First-principles data

Q: What does rev-vdW-DF2//r2SCAN+rVV10 give for the reaction Zr* + 2 In(CH3)3(g) → [2 In in Zr's place, with 2 CH3 adsorbed]* + Zr(CH3)4(g) at a top Zr atom (originally bonded to 6 O) on clean (-111)-oriented slab of monoclinic ZrO<sub>2</sub> (surface area of 1.33 nm² per cell) (remark: not checked against measurements; a state may be metastable)?
A: The reaction energy of the conversion is 3.10 eV.

Q: What does RPBE on r2SCAN+rVV10 geometries give for the LaNiO<sub>3</sub>(001)/wz-GaN(0001)/LaNiO<sub>3</sub>(001) heterostructure in short circuit with LaO electrode termination at both interfaces (8-cation-layer film, cubic perovskite LaNiO<sub>3</sub> coherently strained to the film, monodomain) (remark: the same calculation in HSE06 missed its lab check; an electrode reconstructed; an interface reacted; in GaN, electron barriers came out too high and hole barriers too low)?
A: The electron barrier Φ<sub>e</sub> at the interface with negative bound polarization charge is 1.29 eV, the n-type Schottky barrier with polarisation pointing towards the interface is 0.40 eV, the hole injection barrier at the electrode from which the polarization points away is 0.74 eV and the p-type SBH (polarization into the interface) is 1.63 eV.

Task: estimate the r2SCAN molecular dynamics result for the recoil ejection of Hf from the surface of reconstructed clean monoclinic HfO<sub>2</sub>(001) after O → 2 Br replacement at a density of 0.9 per nm² (outward normal kick of 14.96 eV, Hf site with 5 Hf-O and 1 Hf-Br bonds to the surface, 1.92 Å down from the uppermost atom, 1.06 nm² surface cell at 0 K, one trajectory) (remark: may be off, as the trajectory didn't conserve energy well).
Answer: ΔE<sub>pot</sub>(t = 14.42 fs) 1.63 eV, ΔE<sub>pot</sub>(t = 26.81 fs) 3.22 eV, ΔE<sub>pot</sub>(t = 43.08 fs) 4.75 eV, ΔE<sub>pot</sub>(t = 60.53 fs) 6.04 eV, ΔE<sub>pot</sub>(t = 78.53 fs) 7.91 eV and ΔE<sub>pot</sub>(t = 101.16 fs) 9.81 eV

Task: estimate the RPBE//rev-vdW-DF2 result for the Rh(100) surface reaction between an adsorbed hfac ligand and NH<sub>3</sub>* that produces H(hfac)* and NH<sub>2</sub>* (Hhfac: hexafluoroacetylacetone (enol), hfac: hexafluoroacetylacetonate) (remark: not checked against measurements).
Answer: reaction energy with each species adsorbed separately 0.03 eV

Task: estimate the transition-state theory on HSE06-D3(BJ)//r2SCAN+rVV10 result for the reaction O-H* + TiBr4 → O-TiBr3* + HBr (first ligand exchange) on hydroxylated anatase TiO2(001), with 4.7 terminal OH per nm² (1.28 nm² cell) (remark: r2SCAN+rVV10 missed its lab check on barriers; a lower path may exist).
Answer: lg(r/s⁻¹) per free surface site, gas → TS, 1 Torr, 300 °C 2.1 and lg(r/s⁻¹) per free surface site, gas → TS, 1 Torr, 400 °C 1.9

Task: estimate the HSE06 ΔSCF on r2SCAN+rVV10 geometries result for a Cl atom (bonded to Al; one of 3 alike) of intact adsorbed AlCl3 on a-SiO<sub>2</sub> (4.1 F/nm²) (at a coverage of 0.69/nm²) (remark: its lab check passed, but had no case like this; one small patch, and a learned potential made the glass; the surface is metastable, as it has a lower form).
Answer: Cl 2p3/2 core-level binding energy (CLBE, from the surface's pre-adsorption vacuum level, aligned to one measured peak) 204.76 eV

Q: What does r2SCAN on HSE06 geometries give for a N dopant on an O site next to a Ca dopant on an Y site (NO–CaY) in cubic Y<sub>2</sub>O<sub>3</sub> (Ia-3, No. 206) (Q = +2, S = 1, Y site, CN 6, avg. d(Y–O) = 2.28 Å, ~C1)?
A: The integrated spin density summed over all Ca sites is 0.02 electrons, the integrated spin density summed over all N sites is 1.29 electrons, the integrated spin density summed over all O sites is 0.65 electrons and the integrated spin density summed over all Y sites is 0.04 electrons.

Task: estimate the r2SCAN molecular dynamics result for one impact of a neutral 50 eV Ar atom on a-Si<sub>3</sub>N<sub>4</sub> with F and NH after structural rearrangement (incident at 55° from the normal, on a line that passes 0.90 Å from H 0.7 Å above the top and 0.89 Å from N at the top, slab at 0 K, depths below the host's highest atom, negative above it) (remark: one trajectory, not a mean; a learned potential made the glass).
Answer: E<sub>kin</sub> of the slab at 0.8 fs 0.00 eV, E<sub>kin</sub> of the slab at 5 fs 0.00 eV, E<sub>kin</sub> of the slab at 9.2 fs 0.00 eV, E<sub>kin</sub> of the slab at 13.4 fs 0.03 eV, E<sub>kin</sub> of the slab at 17.7 fs 0.91 eV and E<sub>kin</sub> of the slab at 21.9 fs 5.48 eV

Q: What does r²SCAN give for oxygen vacancy (V_O) in amorphous gallium tin oxide with Ga:Sn = 1:1 (averaged across sites, E<sub>F</sub> at the CBM, relative to half the O<sub>2</sub> energy) (remark: a learned potential made the glass; not checked against measurements; some of its traps are shallow in r2SCAN, and may ionise in a larger cell; at some sites another trap is over 1 eV lower)?
A: The ΔE<sub>f</sub> (charge 0) is 3.38 eV.

Q: What does CCSD(T)//ωB97X-D3(BJ) give for the gas-phase dissociation PCl2(NHtBu) → PCl2 + NHtBu (remark: not checked against measurements)?
A: The bond dissociation energy D_0 is 3.33 eV.

Q: What does PBEsol with a finer k-mesh on r2SCAN+rVV10 geometries give for a short-circuited Rh(111)/Hf<sub>0.5</sub>Zr<sub>0.5</sub>O<sub>2</sub>(111)/Rh(111) capacitor with the film in the ferroelectric Pca2_1 phase (6 cation planes thick, ordered alloy, fcc Rh strained to fit the film, abrupt single-domain model, polarization counted from cubic fluorite, with 1/2 O added and 1/2 H added for each outermost cation at its top interface) (remark: not checked against measurements)?
A: The [E(P↑) − E(P↓)]/A is -0.26 J m-2.

Q: What does RPBE//rev-vdW-DF2 give for the reaction Ru(EtCp)2(g) + Al(C2H5)3(g) → RuAl(s) + 11/6 EtCpH(g) + 7/2 C2H4(g) + 1/6 CH4(g) (EtCpH: 1-ethylcyclopentadiene) (remark: this method missed its lab check, putting depositions too far uphill)?
A: The electronic energy of reaction is 0.84 eV, the free energy change of the reaction at 200 °C, 1 bar of each gas is -1.93 eV, the free energy change of the reaction at 300 °C, 1 bar of each gas is -2.45 eV and the free energy change of the reaction at 400 °C, 1 bar of each gas is -2.97 eV.

Q: What does PBEsol (partly with r2SCAN force constants) + T-matrix and Boltzmann transport give for a Cu dopant on a B site in c-BP (q = -2, no scattering by free electrons or holes) (remark: the same calculation in r2SCAN missed its lab check on dopants that give free carriers; from a small supercell, whose images affect the defect strongly)?
A: The lattice thermal conductivity at 300 K for a defect concentration of 1 × 10¹⁷ cm⁻³ is 490 W/m·K, the κ<sub>lat</sub>(300 K) at a defect concentration of 1×10¹⁸ cm⁻³ is 454 W/m·K, the lattice thermal conductivity at 300 K for a defect concentration of 1 × 10¹⁹ cm⁻³ is 334 W/m·K, the phononic thermal conductivity at 300 K with 1 × 10²⁰ defects per cubic centimeter is 158 W/m·K and the lattice thermal conductivity at 300 K for a defect concentration of 1 × 10²¹ cm⁻³ is 54.2 W/m·K.

Task: estimate the r2SCAN+rVV10 result for the reaction P-O + HBr → P-Br + H-O of one molecule with one P-O bond in P2O5-SiO2 glass with an atomic ratio Si:P of 8:1 (model composition Si<sub>32</sub>P<sub>4</sub>O<sub>74</sub>) (prior to reaction, with the molecule alongside one representative 1.54 Å bond between the attacked P, bound to 4 O, and the leaving O, bridging 1 P and 1 Si at 157°) (remark: the glass is a bond-switching model).
Answer: Bader charge on the attacked P atom 3.77 e, Bader charge on the leaving O atom -1.61 e, net atomic charge of the molecule's Br from Bader analysis -0.12 e and atoms-in-molecules (AIM) net charge of the transferred hydrogen 0.14 e

Task: estimate the PBEsol (partly with r2SCAN force constants) + T-matrix and Boltzmann transport result for Cr on Al's site in zinc-blende AlAs (F-43m) (charge -1, 4 unpaired electrons, no free-carrier scattering, 1e20 defects/cm³) (remark: the same calculation in r2SCAN missed its lab check on dopants that give free carriers; the defect's scattering is probably a little low; leaves out scattering by the defect's spin or reorientation; from a small supercell, whose images affect the defect strongly; sensitive to a small gap between the defect's levels).
Answer: 300 K lattice thermal conductivity with phonon MFPs boundary-limited to 20 nm 5.56 W/m·K, 300 K lattice thermal conductivity with phonon MFPs boundary-limited to 100 nm 9.92 W/m·K and 300 K lattice thermal conductivity with phonon MFPs boundary-limited to 1000 nm 14.4 W/m·K

Q: What does r2SCAN on r2SCAN+rVV10 geometries give for the reaction Sn-O + NH3 → Sn-NH2 + H-O of one molecule with one Sn-O bond in amorphous SnO<sub>2</sub> network (scission of a representative 2.06 Å bond, with 5 O around the attacked tin and 3 Sn around the leaving oxygen, whose other bonds lie 119° and 131° from it) (remark: barely checked against measurements; a learned potential made the glass; other bonds change too; probably about 0.2 eV too low, to judge by coupled cluster on molecules; the search is unsure in glasses with a metal)?
A: The E(TS) − E(free molecule) − E(empty glass) is 3.01 eV and the energy barrier relative to the most stable pre-reaction complex at the bond is 0.75 eV.

Task: estimate the ωB97X-D3(BJ) result for the transition state of the gas-phase ligand exchange Zr(N(CH3)2)4 + SiH2Cl2 → Zr(N(CH3)2)3Cl + SiH2ClN(CH3)2 (step 2 of the 2-step singlet mechanism).
Answer: zirconium–nitrogen distance for the bond that the reaction cleaves 2.29 Å, Mayer bond index of the Zr-N bond that the reaction cleaves 0.42, silicon–chlorine distance for the bond that the reaction cleaves 2.36 Å, Mayer bond index of the Si-Cl bond that the reaction cleaves 0.60, d(Zr–Cl) for the bond formed by the reaction 2.65 Å and zirconium-chlorine bond order from Mayer analysis for the bond that the reaction forms 0.51

Task: estimate the optB88-vdW on rev-vdW-DF2 geometries result for an ordered monolayer of the thiol C10H5F17S (R-SH → RS* + H*, R = 1H,1H,2H,2H-perfluorodecyl, H* on a surface anion) on pristine AlN(10-10) (coverage 3.24 molecules nm⁻², 1 per surface cell) (remark: not checked against measurements).
Answer: grafting energy per molecule from the vapour onto the ungrafted surface (favourable when negative) -4.30 eV

Task: estimate the r2SCAN+rVV10 result for the reaction Mg(C5H5)2(g) + H* → MgC5H5* + C5H6(g) (exchange with a surface group; the molecule's C atom bonds to the surface group's H atom, and the rest of the molecule stays on the surface) at a surface N atom on H-covered InN(000-1) (H on three top atoms in four, 1.30 nm² cell) (remark: the saddle may be that of another motion).
Answer: change in activation energy on including ZPE, with the adsorbed state as the initial state -0.04 eV and zero-point correction to E<sub>TS</sub>, with the separated reactants as the zero of energy -0.05 eV

Task: estimate the r²SCAN result for an O atom (bonded to 2 Ga and 1 Zn at 1.84 to 1.94 Å) in amorphous 1:2:1 indium-gallium-zinc oxide (no defects, quench #5) (remark: such values missed their lab check; a learned potential made the glass).
Answer: ¹⁷O quadrupolar coupling constant C_Q 6.08 MHz and electric-field-gradient (EFG) asymmetry η 0.21

Q: What does r2SCAN on r2SCAN+rVV10 geometries give for one Ar atom in amorphous TiSi<sub>2</sub>O<sub>6</sub> network (at one cell's bottleneck, in a ring of 2 Ti, 4 Si and 6 O atoms, centred 1.86 Å from the nearest atom of the undisturbed glass, closest contact Ar to O 2.66 Å) (remark: not checked against measurements; a learned potential made the glass)?
A: The bottleneck energy of the easiest permeation path through the glass, relative to the permeant in vacuum is 1.56 eV and the diffusion activation energy E<sub>D</sub> (maximum along the most favourable pathway through the glass, measured from the most stable site) is 1.61 eV.

Task: estimate the HSE06 on r2SCAN+rVV10 geometries result for polar orthorhombic (Pca21) HfO2 with Gd on 6.25% of the cation sites and compensating vacancies on 1.56% of the O sites ((111) film at +1% biaxial strain, one quasi-random Hf30Gd2O63 cell, uniform polarization reversal with oxygen crossing the cation planes, through Pbcm) (remark: 4f levels left out).
Answer: computed E<sub>g</sub> (at the transition state) 4.93 eV

Q: What does PBEsol give for randomly distributed O interstitials in trigonal Al<sub>3</sub>Ni<sub>2</sub> (P-3m1, No. 164) (3.0 per 100 lattice sites, begun near sites of Ni, with those atoms pushed between the sites instead) (remark: not fully relaxed)?
A: The Fermi-level DOS per atom is 0.31 states/(eV atom).

Task: estimate the LC-ωPBE-D3(BJ)/SMD//B3LYP-D4 result for the oxidation of edge-site Si(OH)-H at its Si-H bond on a Si₁₀ cage cluster capped with H (a model of the silicon (100) surface) by H<sub>2</sub>O<sub>2</sub> in the presence of HF in water (extra explicit H2O: 3, etchant: 1 M and preassociated, oxidation: multistep) (remark: this method missed its lab check).
Answer: ΔG(separated reactants → reactant complex) at 25 °C 24.7 kJ/mol, Gibbs activation energy ΔG‡ of TS1 measured from the separate reactants (2 H transfers with formation of the Si-O bond, 25 °C) 70.3 kJ/mol, G<sub>rel</sub> of the intermediate (adduct, 25 °C, separated reactants as reference) 58.5 kJ/mol, G(TS2) − G(separated reactants), H–O forming, Si–H breaking, O–O breaking, 2 H transfers, 25 °C 115.4 kJ/mol and Gibbs free energy change from the separated reactants to the product complex at 25 °C -427.3 kJ/mol